First-principles data

Calculations on an O atom (bonded to 2 In and 2 Zn; 3.86 Å from the defect) at an O vacancy holding one H (charge -1; as H on metal; the missing O was bonded to 1 In, 1 Ga and 1 Zn; nearest metals Zn at 2.0 Å, In at 2.1 Å, Ga at 2.2 Å, Ga at 2.6 Å and Ga at 2.9 Å) in amorphous InGaZnO4 with HSE06 on r2SCAN geometries (remark: such values missed their lab check; a learned potential made the glass; it may ionize in a larger cell; metals trap two of the electrons, and in HSE06 such forms are almost never as stable as charge +1) yield a NQCC C_Q for ¹⁷O of -2.61 MHz.